Simulation summary

crystal  case  functional  remark  infrared band strength per cell for out-of-plane polarisation [km/mol]
hydroxylated alpha-Al2O3 (0001) carrying 15.3 × 10¹⁴ bridging OH/cm²  band of the bend of OH bonded to two Al (the 2nd highest in wavenumber of 3 such; one mode per cell) at the reacting site before the step O-H* + HfBr4 → O-HfBr3* + HBr, cell covering 1.4 square nanometres  rev-vdW-DF2  not checked against measurements; less sure, as it couples to atoms that were held  0.0
SiO2(101) (α-cristobalite, 4.9 single silanols/nm²)  band of the O-H stretch of OH bonded to Si (one mode per cell) at the reacting site before the step Sn-O-H* + HfCl4 → Sn-O-HfCl3* + HCl (earlier: SnCl4 binds at O-H and loses Cl as HCl, then H2O replaces the grafted group's Cl with OH, releasing HCl (three times)), cell covering 1.6 square nanometres  PBEsol  not checked against measurements  7.6
β-Si3N4(0001) with 6.0 NH2/nm² and 6.0 NH/nm²  band of the symmetric N-H stretch of weakly hydrogen-bonded NH2 bonded to Si (3 modes per cell) at the reacting site before the step N-H* + Mo(NtBu)2(NMe2)2 → N-Mo(NtBu)2(NMe2)* + HNMe2, cell covering 1.5 square nanometres  PBEsol  not checked against measurements  5.7
otherwise hydrogen-terminated Si(110) surface  band of the wag of SiH2 bonded to C and Ge (mixed with the rock of CH3 bonded to Si; Si-C stretch of CH3 bonded to Si; one mode per cell) at the reacting site after the step SiH3CH3(g) → SiH2CH3* + H* (at two bonded surface atoms (bare Ge and bare Ge)), cell covering 1.3 square nanometres  rev-vdW-DF2  not checked against measurements; the product may have lower forms  6.0